Computed values

With r²SCAN+U, we obtain for FeTi4(PO4)6 (P-1, No. 2) an atomic volume of 13 Å3/atom.